Task: estimate the harmonic transition-state theory on r2SCAN+rVV10//rev-vdW-DF2 result for splitting of an adsorbed SiC species into atomic C and atomic Si, both adsorbed on Mo(110) (remark: the same calculation in rev-vdW-DF2 missed its lab check on barriers).
Answer: decadic logarithm of the forward rate coefficient in s⁻¹ at 200 °C 9.8, decadic logarithm of the forward rate coefficient in s⁻¹ at 300 °C 10.4, decadic logarithm of the forward rate coefficient in s⁻¹ at 400 °C 10.8 and log10 of the reverse rate constant in s⁻¹ at 300 °C, per site at unit coverages 6.8

Q: What does harmonic transition-state theory on rev-vdW-DF2 give for Si₂H₆* → SiH₃SiH₂* + H* on the Si-terminated C54-TiSi₂(111) surface (remark: this method missed its lab check on barriers)?
A: The decadic logarithm of the forward rate coefficient in s⁻¹ at 200 °C is 11.8, the decadic logarithm of the forward rate coefficient in s⁻¹ at 300 °C is 11.9, the decadic logarithm of the forward rate coefficient in s⁻¹ at 400 °C is 12.0, the log10 of the reverse rate constant in s⁻¹ at 300 °C, per site at unit coverages is 9.4 and the reactive sticking coefficient at 300 °C (log10) is -0.1.

Task: estimate the harmonic transition-state theory on rev-vdW-DF2 result for CH₃C(O)CHC(CH₂)O(ads) → CH₃C(O)CHCCH₂(ads) + O(ads) on Al₃Sc(111) with mixed Al/Sc termination (remark: this method missed its lab check on barriers).
Answer: decadic logarithm of the forward rate coefficient in s⁻¹ at 200 °C 7.8, decadic logarithm of the forward rate coefficient in s⁻¹ at 300 °C 8.5, decadic logarithm of the forward rate coefficient in s⁻¹ at 400 °C 9.1 and log10 of the reverse rate constant in s⁻¹ at 300 °C, per site at unit coverages -4.5

Q: What does harmonic transition-state theory on rev-vdW-DF2 give for CCHCHCHC* dissociation to CCHCCHC* + H* at the (0001) surface of ruthenium (remark: this method missed its lab check on barriers)?
A: The decadic logarithm of the forward rate coefficient in s⁻¹ at 200 °C is 2.6, the decadic logarithm of the forward rate coefficient in s⁻¹ at 300 °C is 4.5, the decadic logarithm of the forward rate coefficient in s⁻¹ at 400 °C is 5.8 and the log10 of the reverse rate constant in s⁻¹ at 300 °C, per site at unit coverages is 8.0.

Q: What does harmonic transition-state theory on r2SCAN+rVV10//rev-vdW-DF2 give for the reaction Ti(N(CH3)2)(NH3)* → Ti(N(CH3)2)(NH2)* + H* on N/Ti-terminated TiN(100) (remark: the same calculation in rev-vdW-DF2 missed its lab check on barriers; the barrier may be too low, as DFT didn't follow the whole path)?
A: The decadic logarithm of the forward rate coefficient in s⁻¹ at 200 °C is 10.2, the decadic logarithm of the forward rate coefficient in s⁻¹ at 300 °C is 10.7, the decadic logarithm of the forward rate coefficient in s⁻¹ at 400 °C is 11.0 and the log10 of the reverse rate constant in s⁻¹ at 300 °C, per site at unit coverages is 0.7.

Q: What does harmonic transition-state theory on optB88-vdW//rev-vdW-DF2 give for the reaction hfac* + HCOOH* → Hhfac* + HCOO* on Ir(211) (Hhfac: hexafluoroacetylacetone (enol), hfac: hexafluoroacetylacetonate) (remark: the same calculation in rev-vdW-DF2 missed its lab check on barriers)?
A: The log10 of the forward rate coefficient in s⁻¹ per surface site at 200 °C, for unit coverages of the reactants is 8.0, the log10 of the forward rate coefficient in s⁻¹ per surface site at 300 °C, for unit coverages of the reactants is 8.7, the log10 of the forward rate coefficient in s⁻¹ per surface site at 400 °C, for unit coverages of the reactants is 9.1 and the log10 of the reverse rate constant in s⁻¹ at 300 °C, per site at unit coverages is 3.1.

Task: estimate the harmonic transition-state theory on rev-vdW-DF2 result for the reaction SiHCl2* → SiCl2* + H* on Si-terminated Mo3Si(110) (remark: this method missed its lab check on barriers).
Answer: decadic logarithm of the forward rate coefficient in s⁻¹ at 200 °C 9.1, decadic logarithm of the forward rate coefficient in s⁻¹ at 300 °C 9.8, decadic logarithm of the forward rate coefficient in s⁻¹ at 400 °C 10.3 and log10 of the reverse rate constant in s⁻¹ at 300 °C, per site at unit coverages 11.5

Task: estimate the harmonic transition-state theory on r2SCAN+rVV10//rev-vdW-DF2 result for the reaction CoO(iPr-amd)* → CoO* + iPr-amd* on Co(0001) (iPr-amd: N,N'-diisopropylacetamidinate) (remark: the same calculation in rev-vdW-DF2 missed its lab check on barriers).
Answer: decadic logarithm of the forward rate coefficient in s⁻¹ at 200 °C 3.1, decadic logarithm of the forward rate coefficient in s⁻¹ at 300 °C 4.8, decadic logarithm of the forward rate coefficient in s⁻¹ at 400 °C 6.0 and log10 of the reverse rate constant in s⁻¹ at 300 °C, per site at unit coverages 9.8

Task: estimate the harmonic transition-state theory on RPBE//rev-vdW-DF2 result for SiHF* dissociation to SiF* + H* at the (110) surface of tungsten.
Answer: decadic logarithm of the forward rate coefficient in s⁻¹ at 200 °C 12.9, decadic logarithm of the forward rate coefficient in s⁻¹ at 300 °C 12.9, decadic logarithm of the forward rate coefficient in s⁻¹ at 400 °C 12.9 and log10 of the reverse rate constant in s⁻¹ at 300 °C, per site at unit coverages 9.1

Q: What does harmonic transition-state theory on r2SCAN+rVV10//rev-vdW-DF2 give for the reaction CH2C* → CH2* + C* on Mo/Si-terminated tetragonal MoSi2(110) (remark: the same calculation in rev-vdW-DF2 missed its lab check on barriers)?
A: The decadic logarithm of the forward rate coefficient in s⁻¹ at 200 °C is -6.9, the decadic logarithm of the forward rate coefficient in s⁻¹ at 300 °C is -3.4, the decadic logarithm of the forward rate coefficient in s⁻¹ at 400 °C is -1.0 and the log10 of the reverse rate constant in s⁻¹ at 300 °C, per site at unit coverages is -1.3.

Task: estimate the harmonic transition-state theory on rev-vdW-DF2 result for the reaction SiCH3* → CH3* + Si* on Si-terminated tetragonal WSi2(112) (remark: this method missed its lab check on barriers).
Answer: decadic logarithm of the forward rate coefficient in s⁻¹ at 200 °C 1.8, decadic logarithm of the forward rate coefficient in s⁻¹ at 300 °C 3.7, decadic logarithm of the forward rate coefficient in s⁻¹ at 400 °C 5.1 and log10 of the reverse rate constant in s⁻¹ at 300 °C, per site at unit coverages -0.4

Task: estimate the harmonic transition-state theory on r2SCAN+rVV10//rev-vdW-DF2 result for the reaction TiI(a) → Ti(a) + I(a) on Ti₅Si₃(0001) with a mixed Si/Ti termination (remark: the same calculation in rev-vdW-DF2 missed its lab check on barriers; run without spin, with rev-vdW-DF2's change with spin added; the saddle has no imaginary mode on a rigid slab).
Answer: decadic logarithm of the forward rate coefficient in s⁻¹ at 200 °C 11.0, decadic logarithm of the forward rate coefficient in s⁻¹ at 300 °C 11.2 and decadic logarithm of the forward rate coefficient in s⁻¹ at 400 °C 11.4

Task: estimate the harmonic transition-state theory on rev-vdW-DF2 result for the reaction iPr-amd* + O* → CH3CH(CH3)NC(CH3)NC(CH3)CH3* + OH* on Cu(111) (iPr-amd: N,N'-diisopropylacetamidinate) (remark: this method missed its lab check on barriers).
Answer: log10 of the forward rate coefficient in s⁻¹ per surface site at 200 °C, for unit coverages of the reactants 4.9, log10 of the forward rate coefficient in s⁻¹ per surface site at 300 °C, for unit coverages of the reactants 6.3, log10 of the forward rate coefficient in s⁻¹ per surface site at 400 °C, for unit coverages of the reactants 7.3 and log10 of the reverse rate constant in s⁻¹ at 300 °C, per site at unit coverages 6.6

Task: estimate the harmonic transition-state theory on r2SCAN+rVV10//rev-vdW-DF2 result for SiCl₃N(C(CH₃)(NCH₃))(CH₃)_ad → SiCl₂N(C(CH₃)(NCH₃))(CH₃)_ad + Cl_ad on CoSi₂(111) (Si termination) (remark: the same calculation in rev-vdW-DF2 missed its lab check on barriers; a lower, chelated state may have been missed; the saddle is mainly another motion than the bond's breaking).
Answer: decadic logarithm of the forward rate coefficient in s⁻¹ at 200 °C 3.1, decadic logarithm of the forward rate coefficient in s⁻¹ at 300 °C 4.9 and decadic logarithm of the forward rate coefficient in s⁻¹ at 400 °C 6.2

Task: estimate the harmonic transition-state theory on optB88-vdW//rev-vdW-DF2 result for the reaction CH2NH* → CHNH* + H* on Al-terminated Al3Ti(110) (remark: the same calculation in rev-vdW-DF2 missed its lab check on barriers).
Answer: decadic logarithm of the forward rate coefficient in s⁻¹ at 200 °C 7.2, decadic logarithm of the forward rate coefficient in s⁻¹ at 300 °C 8.3, decadic logarithm of the forward rate coefficient in s⁻¹ at 400 °C 9.0, log10 of the reverse rate constant in s⁻¹ at 300 °C, per site at unit coverages 9.9 and reactive sticking coefficient at 300 °C (log10) 0.0

Q: What does harmonic transition-state theory on rev-vdW-DF2 give for CH₃CH₂CH₃* → CH₃CH₂CH₂* + H* on Si-terminated TiSi(210) (b < c < a) (remark: this method missed its lab check on barriers)?
A: The decadic logarithm of the forward rate coefficient in s⁻¹ at 200 °C is 2.1, the decadic logarithm of the forward rate coefficient in s⁻¹ at 300 °C is 3.8, the decadic logarithm of the forward rate coefficient in s⁻¹ at 400 °C is 5.0, the log10 of the reverse rate constant in s⁻¹ at 300 °C, per site at unit coverages is 7.8 and the reactive sticking coefficient at 300 °C (log10) is -8.2.

Q: What does harmonic transition-state theory on optB88-vdW//rev-vdW-DF2 give for cyclo[C(CH₂CH₃)CH₂CH₂CH₂CH₂]* → cyclo[C(CH₂CH₃)CH₂CH₂CH₂CH]* + H* on δ-Ni₂Si(100) with Ni termination, lattice axes ordered b < a < c (remark: the same calculation in rev-vdW-DF2 missed its lab check on barriers)?
A: The decadic logarithm of the forward rate coefficient in s⁻¹ at 200 °C is 12.9, the decadic logarithm of the forward rate coefficient in s⁻¹ at 300 °C is 12.9, the decadic logarithm of the forward rate coefficient in s⁻¹ at 400 °C is 13.0 and the log10 of the reverse rate constant in s⁻¹ at 300 °C, per site at unit coverages is 8.5.

Task: estimate the harmonic transition-state theory on RPBE//rev-vdW-DF2 result for the dissociation of adsorbed Mo(NH)F into adsorbed MoNF and H on Mo/N-terminated β-Mo₂N(001).
Answer: decadic logarithm of the forward rate coefficient in s⁻¹ at 200 °C 2.0, decadic logarithm of the forward rate coefficient in s⁻¹ at 300 °C 4.0, decadic logarithm of the forward rate coefficient in s⁻¹ at 400 °C 5.4 and log10 of the reverse rate constant in s⁻¹ at 300 °C, per site at unit coverages 3.4

Q: What does harmonic transition-state theory on r2SCAN+rVV10//rev-vdW-DF2 give for the reaction Al(N(CH3)2)2(acac)* → Al(N(CH3)2)(acac)* + N(CH3)2* on Al/Rh-terminated RhAl(110) (acac: acetylacetonate) (remark: the same calculation in rev-vdW-DF2 missed its lab check on barriers)?
A: The decadic logarithm of the forward rate coefficient in s⁻¹ at 200 °C is 8.4, the decadic logarithm of the forward rate coefficient in s⁻¹ at 300 °C is 9.5, the decadic logarithm of the forward rate coefficient in s⁻¹ at 400 °C is 10.2, the log10 of the reverse rate constant in s⁻¹ at 300 °C, per site at unit coverages is 4.7 and the reactive sticking coefficient at 300 °C (log10) is 0.0.

Q: What does harmonic transition-state theory on optB88-vdW//rev-vdW-DF2 give for CH₃N(CH₃)CH₂CHN(CH₂)CH₃* → CH₃N(CH₃)CH₂CN(CH₂)CH₃* + H* on the Si-terminated NiSi₂(111) surface (remark: the same calculation in rev-vdW-DF2 missed its lab check on barriers)?
A: The decadic logarithm of the forward rate coefficient in s⁻¹ at 200 °C is 1.0, the decadic logarithm of the forward rate coefficient in s⁻¹ at 300 °C is 3.0, the decadic logarithm of the forward rate coefficient in s⁻¹ at 400 °C is 4.4 and the log10 of the reverse rate constant in s⁻¹ at 300 °C, per site at unit coverages is 2.2.

Task: estimate the harmonic transition-state theory on RPBE//rev-vdW-DF2 result for scission of surface-bound CHCCHCHC into surface-bound CCHCHC and CH on Ni(111).
Answer: decadic logarithm of the forward rate coefficient in s⁻¹ at 200 °C -0.8, decadic logarithm of the forward rate coefficient in s⁻¹ at 300 °C 1.6, decadic logarithm of the forward rate coefficient in s⁻¹ at 400 °C 3.3 and log10 of the reverse rate constant in s⁻¹ at 300 °C, per site at unit coverages 6.3

Q: What does harmonic transition-state theory on optB88-vdW//rev-vdW-DF2 give for breakdown of HCOOH* into HCO* and OH* on an Rh(111) surface carrying a preadsorbed Cl layer of 6.0 atoms per nm² (slab cell with a surface area of 1.01 nm²) (remark: the same calculation in rev-vdW-DF2 missed its lab check on clean surfaces' barriers; the barrier may be too high, as the path starts above the reactants' lowest state)?
A: The decadic logarithm of the forward rate coefficient in s⁻¹ at 200 °C is 1.1, the decadic logarithm of the forward rate coefficient in s⁻¹ at 300 °C is 3.1, the decadic logarithm of the forward rate coefficient in s⁻¹ at 400 °C is 4.4, the log10 of the reverse rate constant in s⁻¹ at 300 °C, per site at unit coverages is 8.2 and the log10 of the unblocked reaction probability per gas-surface encounter at 300 °C (no blocking by the layer) is -7.3.

Task: estimate the harmonic transition-state theory on r2SCAN+rVV10//rev-vdW-DF2 result for the reaction Al(iPr-amd)Cl* → Al(iPr-amd)* + Cl* on Al/Co-terminated CoAl(110) (iPr-amd: N,N'-diisopropylacetamidinate) (remark: the same calculation in rev-vdW-DF2 missed its lab check on barriers; the program warned about an electronic state; the slab's lower magnetic state isn't used).
Answer: decadic logarithm of the forward rate coefficient in s⁻¹ at 200 °C 11.4, decadic logarithm of the forward rate coefficient in s⁻¹ at 300 °C 11.6, decadic logarithm of the forward rate coefficient in s⁻¹ at 400 °C 11.8 and log10 of the reverse rate constant in s⁻¹ at 300 °C, per site at unit coverages 9.7

Q: What does harmonic transition-state theory on RPBE//rev-vdW-DF2 give for the reaction SiHOCH3* → SiOCH3* + H* on Si-terminated TaSi2(10-12) (remark: the surface itself rearranges)?
A: The decadic logarithm of the forward rate coefficient in s⁻¹ at 200 °C is 13.0, the decadic logarithm of the forward rate coefficient in s⁻¹ at 300 °C is 13.1 and the decadic logarithm of the forward rate coefficient in s⁻¹ at 400 °C is 13.1.

Q: What does harmonic transition-state theory on rev-vdW-DF2 give for the transfer of one hydrogen atom from SiH₂* to the surface, leaving SiH*, on Co/Si-terminated CoSi(100) with Si preadsorbed at an areal density of 12.8 nm⁻² (slab cell with a surface area of 1.17 nm²) (remark: this method missed its lab check on clean surfaces' barriers; the surface itself rearranges)?
A: The decadic logarithm of the forward rate coefficient in s⁻¹ at 200 °C is 4.5, the decadic logarithm of the forward rate coefficient in s⁻¹ at 300 °C is 5.9 and the decadic logarithm of the forward rate coefficient in s⁻¹ at 400 °C is 7.0.

Task: estimate the harmonic transition-state theory on optB88-vdW//rev-vdW-DF2 result for SiH* → H* + Si* on Ni/Si-terminated NiSi(111) (remark: the same calculation in rev-vdW-DF2 missed its lab check on barriers).
Answer: decadic logarithm of the forward rate coefficient in s⁻¹ at 200 °C 6.9, decadic logarithm of the forward rate coefficient in s⁻¹ at 300 °C 8.0, decadic logarithm of the forward rate coefficient in s⁻¹ at 400 °C 8.8 and log10 of the reverse rate constant in s⁻¹ at 300 °C, per site at unit coverages 5.6

Task: estimate the harmonic transition-state theory on r2SCAN+rVV10//rev-vdW-DF2 result for the reaction C2H6* → 2 CH3* on Al-terminated γ-TiAl(110) (remark: the same calculation in rev-vdW-DF2 missed its lab check on barriers; the slab's lower magnetic state isn't used).
Answer: decadic logarithm of the forward rate coefficient in s⁻¹ at 200 °C -18.5, decadic logarithm of the forward rate coefficient in s⁻¹ at 300 °C -13.2, decadic logarithm of the forward rate coefficient in s⁻¹ at 400 °C -9.4, log10 of the reverse rate constant in s⁻¹ at 300 °C, per site at unit coverages -8.4 and reactive sticking coefficient at 300 °C (log10) -25.5

Q: What does harmonic transition-state theory on rev-vdW-DF2 give for the reaction Ta((CH3)3CN)(NH3)* → Ta((CH3)3CN)(NH2)* + H* on N-terminated ε-TaN(10-11) (remark: this method missed its lab check on barriers)?
A: The decadic logarithm of the forward rate coefficient in s⁻¹ at 200 °C is 7.9, the decadic logarithm of the forward rate coefficient in s⁻¹ at 300 °C is 8.7, the decadic logarithm of the forward rate coefficient in s⁻¹ at 400 °C is 9.3 and the log10 of the reverse rate constant in s⁻¹ at 300 °C, per site at unit coverages is -5.9.

Task: estimate the harmonic transition-state theory on optB88-vdW//rev-vdW-DF2 result for the elementary step CH₃CCH* → CH₃CC* + H* on the Ru/Si-terminated (110) surface of RuSi in the CsCl structure type (remark: the same calculation in rev-vdW-DF2 missed its lab check on barriers).
Answer: decadic logarithm of the forward rate coefficient in s⁻¹ at 200 °C 4.5, decadic logarithm of the forward rate coefficient in s⁻¹ at 300 °C 6.2, decadic logarithm of the forward rate coefficient in s⁻¹ at 400 °C 7.3, log10 of the reverse rate constant in s⁻¹ at 300 °C, per site at unit coverages 7.0 and reactive sticking coefficient at 300 °C (log10) 0.0

Q: What does harmonic transition-state theory on optB88-vdW//rev-vdW-DF2 give for the breakup of surface-bound CH₃CCHCCH₂ into an adsorbed CH₂CCHCCH₂ fragment and one hydrogen adatom on the scandium/silicon-terminated (010) face of ScSi (c the shortest axis, b the longest) (remark: the same calculation in rev-vdW-DF2 missed its lab check on barriers)?
A: The decadic logarithm of the forward rate coefficient in s⁻¹ at 200 °C is 3.1, the decadic logarithm of the forward rate coefficient in s⁻¹ at 300 °C is 4.8, the decadic logarithm of the forward rate coefficient in s⁻¹ at 400 °C is 6.0 and the log10 of the reverse rate constant in s⁻¹ at 300 °C, per site at unit coverages is 3.6.

Q: What does harmonic transition-state theory on RPBE//rev-vdW-DF2 give for the reaction Pt(acac)2* → Pt(CH3C(O)CHC(CH2)O)(acac)* + H* on Si-terminated PtSi(011) (axes b < a < c) (acac: acetylacetonate)?
A: The decadic logarithm of the forward rate coefficient in s⁻¹ at 200 °C is -4.7, the decadic logarithm of the forward rate coefficient in s⁻¹ at 300 °C is -2.0, the decadic logarithm of the forward rate coefficient in s⁻¹ at 400 °C is -0.1, the log10 of the reverse rate constant in s⁻¹ at 300 °C, per site at unit coverages is -22.0 and the reactive sticking coefficient at 300 °C (log10) is -16.6.